Calculated properties

| formula | symmetry | case | theory | volume [Å³/atom] |
|---|---|---|---|---|
| Fr2LuAgI2Br4 | I4/mmm, tetragonal | - | PET-MAD-S 1.6 (machine-learned potential) | 38.2 |
| YScIn2N4 | P4/mmm | +1.2% biaxial strain in the (001) plane | rSCAN | 13.1 |
| AgPbBi | C2/m, monoclinic | - | HSE06 | 28.8 |
| Ba3OS2 | P-3m1 | +2.4% uniaxial strain along [1-100] | PBEsol | 27.8 |